DFT results

Mg2ZnWN4 (I-42m) | DFT-r2SCAN | shear modulus of elasticity: 66.2 GPa | elastic modulus: 172 GPa | Poisson's ratio ν: 0.30 | mass per unit volume: 5.82 g/cc | bulk modulus: 141 GPa | universal anisotropy: 0.62
monoclinic PuNp2K3Se6 (C2/m) | r²SCAN+rVV10 | electron effective mass at 8° from the a axis: 5.3 mₑ | b-axis electron effective mass: 18 mₑ | electron effective mass along a direction 8° from the reciprocal axis c*: 31 mₑ
Pd7SnSb2 (I4/mmm) | DFT-r2SCAN | CIELAB lightness L*: 82 | colour parameter a*: -1 | colour coordinate b*: 8 | CIELAB chroma: 8
trigonal Hf2ScN3 (P-3m1) | DFT-r2SCAN | Sc-site Vzz: 0.11 ×10²¹ V/m² | ηQ(Sc): 0.00 | size of the Sc NMR quadrupolar coupling CQ: 0.591 MHz | frequency of the uppermost Sc NQR line: 0.127 MHz | Hf-site Vzz: 0.03 ×10²¹ V/m²